CuFeF6 (R-3) by r²SCAN+U → highest mode slope 1.2 cm-1/GPa, highest mode Gruneisen parameter 0.06, least Gruneisen parameter of modes from 50 cm-1 -0.16, bulk modulus 29 GPa
Na₃AlAs₂ (Ibam, No. 72), electrons by r²SCAN + SOC → Seebeck coefficient at 900 K (doping 1e+18 per cm³) -524 μV/K, Seebeck coefficient at 900 K (doping 1e+19 per cm³) -336 μV/K, Seebeck coefficient at 900 K (doping 1e+20 per cm³) -191 μV/K, Seebeck coefficient at 900 K (doping 1e+21 per cm³) -87 μV/K
stannite copper cadmium tin selenide (I4̄2m, No. 121) by DFT-r2SCAN → specific heat at 300 K 0.287 J/(g K)
tetraindium tritelluride (In₄Te₃) (Pnnm, No. 58) by r²SCAN+rVV10 → highest phonon frequency 205 cm-1, mean phonon frequency 91 cm-1, Debye temperature of the mean phonon frequency 175 K, widest phonon gap 32 cm-1, zero point energy 17.0 meV/atom, isochoric specific heat at 298 K 0.203 J/(g K)
Ba2SnSe3F2 (Pnma) by r²SCAN+rVV10 (remark: without LO-TO splitting) → highest zone-center phonon frequency 319 cm⁻¹
sodium yttrium sulfate (NaY(SO₄)₂) (P2₁/m, No. 11) by DFT-r2SCAN → isochoric specific heat at 298 K 0.649 J/(g K)
In₂SeS (R3m, No. 160), electrons by r²SCAN + SOC (remark: The undoped crystal's own electrons and holes change the coefficient by 10 μV/K or more up to 10¹⁸ per cm³ at 300 K, up to 10¹⁹ at 600 K and up to 10²⁰ at 900 K, and the second set's often at heavier doping and lower temperature too. Those values hang on the gap, and on giving electrons and holes the same relaxation time. r2SCAN usually makes a gap too narrow. HSE06 gives these bands a gap of 0.49 eV) → Seebeck coefficient at 900 K (doping 1e+18 per cm³) -65 μV/K, Seebeck coefficient at 900 K (doping 1e+19 per cm³) -120 μV/K, Seebeck coefficient at 900 K (doping 1e+20 per cm³) -248 μV/K, Seebeck coefficient at 900 K (doping 1e+21 per cm³) -123 μV/K
ScWF₆ (R3̄, No. 148) by r²SCAN+U → rms displacement along one axis at 298 K (Sc) 0.088 Å, rms displacement along one axis at 298 K (W) 0.083 Å, rms displacement along one axis at 298 K (F) 0.132 Å
LaPd (Cmcm, No. 63) by DFT-r2SCAN → electron phonon coupling lambda 0.46, three lowest branches share of lambda 49 %, superconducting temperature 0.38 K, superconducting temperature anisotropic 0.40 K, superconducting temperature by McMillan's formula 0.44 K, superconducting temperature by Allen and Dynes formula 0.45 K
Péligot's salt (potassium chlorochromate), electrons by r²SCAN + SOC (remark: The electrons are so heavy that they may hop rather than move in bands, which the calculation assumes) → Seebeck coefficient at 600 K (doping 1e+18 per cm³) -827 μV/K, Seebeck coefficient at 600 K (doping 1e+19 per cm³) -629 μV/K, Seebeck coefficient at 600 K (doping 1e+20 per cm³) -431 μV/K, Seebeck coefficient at 600 K (doping 1e+21 per cm³) -235 μV/K
Zn₃ScGaO₆ (R3m, No. 160), for T = 300 K by DFT-r2SCAN → frequency below which heat is carried (50%) 74 cm-1, frequency below which heat is carried (90%) 198 cm-1
anti-ReO3 copper nitride by DFT-HSE06 → electronic permittivity 8.44, refractive index 2.91, birefringence 0.000, reflectance below the gap 0.238, electronic polarisability 9.24 Å³ per formula unit